First-principles data

wurtzite AlN (P63mc), Sc on Al's site next to interstitial N, charge +1, spin 1, about Cs symmetry, nucleus: Sc with 6 N at 2.02 to 2.55 Å, part of the defect, 2.14 Å from the atom with the most spin; HSE06 (remark: transition-metal guests' couplings missed their lab check); ⁴⁵Sc principal hyperfine coupling constant (smallest in magnitude) 4.26 MHz; intermediate-magnitude principal value of the ⁴⁵Sc hyperfine tensor -4.35 MHz; principal ⁴⁵Sc hyperfine coupling constant (largest in magnitude) -4.36 MHz; core spin-polarisation part of the isotropic HFCC of scandium-45 -3.32 MHz
the reaction HCOOH* → HCO* + OH* on Ru(0001) precovered with 11.8 F per nm², 1.02 nm² cell; RPBE//rev-vdW-DF2 (remark: not checked against measurements); reaction energy relative to isolated adsorbed species, without coadsorbate interactions 2.34 eV
missing Se atom near the interface between an amorphous Al$_{2}$O$_{3}$ overlayer and monolayer WSe$_{2}$, 1.6 Å into the monolayer WSe2 from interface 1, at a site bonded to 3 W, Fermi level at the VBM of monolayer WSe2, against trigonal Se; HISS (remark: one site in one model; includes a wider rearrangement of the stack; not checked against measurements); formation energy of the 0 charge state 3.26 eV; formation energy of the -2 charge state 6.36 eV
amorphous InGaZnO_x (In/Ga/Zn molar ratio 2/3/1), Ga atom (bonded to 4 O; 3.96 Å from the defect) at an O vacancy (charge 0; the missing O was bonded to 1 In and 2 Ga; nearest metals Ga at 1.6 Å, In at 1.7 Å, Ga at 2.8 Å, Ga at 3.2 Å and Ga at 3.6 Å); LAK on r2SCAN geometries (remark: such values missed their lab check; a learned potential made the glass; includes a lasting rearrangement of the glass); ⁷¹Ga quadrupolar coupling constant C_Q 20.9 MHz